Computed values

Within MACE-MPA-0 (machine-learned potential), Co<sub>2</sub>Ag<sub>3</sub>Cu<sub>3</sub> intermetallic in C2/m is found to have an average volume per atom of 14.2 Å^3/atom.
Within r²SCAN+rVV10, CsTlTeSe<sub>2</sub> in C2/m is found to have an average volume per atom of 35.2 Å^3/atom.
Within PET-OMat-S (machine-learned potential), Co<sub>6</sub>Pt<sub>2</sub>Ni intermetallic in C2/m is found to have an average volume per atom of 12.0 Å^3/atom.
CoAgAl intermetallic in I4mm was studied in MACE-MPA-0 (machine-learned potential), where its average volume per atom equals 14.1 Å^3/atom.